Formula & Space group & Functional & net spin moment [μB per atom] \\
\hline
YAm3N4 & #65 & DFT-r2SCAN & 2.2 \\
RbZn2NpCl8 & #148 & r2SCAN+rVV10 & 0.3 \\
Ba2SrGa2 & #164 & DFT-r2SCAN & 0.0 \\
FeRuRh3 & #11 & DFT-r2SCAN & 0.0 \\
VMn4Al3 & P4/mmm & DFT-r2SCAN & 1.4 \\
TiV2Ni & #99 & DFT-r2SCAN & 0.0 \\
KPbPtBr6 & P1 & r2SCAN+rVV10 & 0.0 \\
Cu2NiF5 & #63 & r2SCAN+U & 0.0 \\
PbCu2F6 & #12 & DFT-r2SCAN & 0.0 \\
RuHCl6 & C2/m & r2SCAN+rVV10 & 0.0 \\
Rb3ZrSb2Te6 & C2/m & r2SCAN+rVV10 & 0.1 \\
CoIrZn & #107 & DFT-r2SCAN & 0.8 \\